Simulation summary

## MnNi2Si (space group Fm-3m)
DFT (PBEsol) results
formation enthalpy: -0.4 eV/atom